With PBE-D3, we obtain for Be ZIF with Br at position 2 and Br at 4 and 5 a refractive index (RI) of 1.632, a static relative permittivity of 3.02 and a LCD of 8.32 Å.

Calculations on TON-type SiO2 with 3 CH2 bridges with the DFT code (rVV10) yield a refractive index (RI) of 1.495, a static relative permittivity of 3.77 and a mass density (ρ) of 1.90 g/cm³.